Within DFT-r2SCAN, Zn$_{4}$In$_{2}$As$_{3}$I$_{5}$ in Pmm2 is found to have a calculated density of 5.07 g/cm3, an energy above the lowest-energy combination of other phases of 29 meV per atom and a cohesive energy (E$_{coh}$) of 2.33 eV/atom.
Within DFT-PBEsol, Sc2TiN3 in Immm is found to have a calculated density of 4.78 g/cm3, an energy above the lowest-energy combination of other phases of 11 meV per atom and an electronic density of states at the Fermi level N(E$_{F}$) of 0.23 per eV per atom.
Th$_{2}$Pt$_{2}$Au$_{2}$InSn in P-3m1 was studied in DFT-PBEsol, where its calculated density equals 14.11 g/cm3, its energy above the lowest-energy combination of other phases equals 38 meV per atom and its electronic density of states at the Fermi level N(E$_{F}$) equals 0.85 per eV per atom.
TlCuZn$_{2}$O$_{4}$ in I-42m was studied in DFT-r2SCAN, where its calculated density equals 7.24 g/cm3, its cohesive energy (E$_{coh}$) equals 3.55 eV/atom and its electronic density of states at the Fermi level N(E$_{F}$) equals 0.332 per eV per atom.
Within DFT-r2SCAN, KMgAs in P4/nmm is found to have a calculated density of 2.87 g/cm3, an energy above the lowest-energy combination of other phases of -123 meV per atom and a cohesive energy (E$_{coh}$) of 2.66 eV/atom.
Within DFT-r2SCAN, SiB$_{2}$O$_{5}$ in Pbam is found to have a calculated density of 3.55 g/cm3, an energy above the lowest-energy combination of other phases of 146 meV per atom and a cohesive energy (E$_{coh}$) of 6.48 eV/atom.
Within DFT-r2SCAN, Sc11TiO16 in I4/mmm is found to have a calculated density of 4.17 g/cm3, an energy above the lowest-energy combination of other phases of 247 meV per atom, a cohesive energy (E$_{coh}$) of 6.80 eV/atom and an electronic density of states at the Fermi level N(E$_{F}$) of 0.12 per eV per atom.
Within DFT-r2SCAN, Lu5YN6 in C2/m is found to have a calculated density of 10.73 g/cm3, an energy above the lowest-energy combination of other phases of 6 meV per atom and a cohesive energy (E$_{coh}$) of 6.59 eV/atom.
Mg$_{2}$AlB$_{4}$O in R-3m was studied in DFT-r2SCAN, where its calculated density equals 3.10 g/cm3, its energy above the lowest-energy combination of other phases equals 46 meV per atom, its cohesive energy (E$_{coh}$) equals 5.16 eV/atom and its electronic density of states at the Fermi level N(E$_{F}$) equals 0.04 per eV per atom.
Within DFT-r2SCAN, TiGeO$_{4}$ in Cmmm is found to have a calculated density of 5.17 g/cm3, an energy above the lowest-energy combination of other phases of 15 meV per atom and a cohesive energy (E$_{coh}$) of 5.88 eV/atom.
ScCoGe in P-62m was studied in DFT-r2SCAN, where its calculated density equals 6.26 g/cm3, its energy above the lowest-energy combination of other phases equals 21 meV per atom and its electronic density of states at the Fermi level N(E$_{F}$) equals 0.26 per eV per atom.
Na3As in P63/mmc was studied in DFT-r2SCAN, where its calculated density equals 2.42 g/cm3, its energy above the lowest-energy combination of other phases equals -243 meV per atom and its cohesive energy (E$_{coh}$) equals 2.08 eV/atom. In experiments on it, the density is 2.37 g/cm³ (Na3As type, X-ray density).
Within r2SCAN+U, Ac$_{2}$Cu$_{2}$O$_{5}$ in Pbam is found to have a calculated density of 9.14 g/cm3 and an energy above the lowest-energy combination of other phases of -8 meV per atom.
MgNiMnF6 in P21/c was studied in r2SCAN+U, where its calculated density equals 4.04 g/cm3 and its energy above the lowest-energy combination of other phases equals 8 meV per atom.
ZrNb2 in P-3m1 was studied in DFT-r2SCAN, where its calculated density equals 7.85 g/cm3, its energy above the lowest-energy combination of other phases equals 71 meV per atom, its cohesive energy (E$_{coh}$) equals 6.09 eV/atom and its electronic density of states at the Fermi level N(E$_{F}$) equals 1.23 per eV per atom.
Within r2SCAN+rVV10, Al$_{5}$Nb$_{3}$O$_{12}$ in P-3c1 is found to have a calculated density of 5.10 g/cm3, an energy above the lowest-energy combination of other phases of 78 meV per atom and a cohesive energy (E$_{coh}$) of 6.67 eV/atom.